compound	symmetry	system	theory	result
LiYCu4	F-43m	-	rSCAN	density of states within about 0.2 eV of the Fermi level 0.614 states/eV per atom
monoclinic lithium stannate	C2/c	-	DFT (PBEsol)	calculated band gap 2.32 eV
orthorhombic SrCaIr2Fe2Ge4	C222	-	SevenNet-l3i5 (machine-learned potential)	shear modulus (Hill average) 36.29 GPa; Young's modulus (Hill average) 94.19 GPa; highest zone-centre vibration of the computed cell 245.4 cm⁻¹; energy of mixing from CaIrFeGe2 and SrIrFeGe2 in the I-4m2 structure 4.079 meV/atom; Poisson's ratio (Hill average) 0.298; longitudinal speed of sound in a polycrystal 3.895 km/s
hexagonal YAgO2	P63/mmc	12 GPa	DFT (r2SCAN)	static dielectric constant 9.1